Computed values

Bi$_{2}$TiO$_{5}$ in C2/c, no. 15 by r²SCAN -> electron density-of-states effective mass 2.6 m_e, effective density of states for electrons at room temperature 1.1e+20 per cm³, spacing of the two lowest CBs 0.00 eV, effective hole mass 5.4 m_e, hole DOS mass m$_{dh}$ 7.5 m_e, valence-band effective DOS at room temperature 5.2e+20 per cm³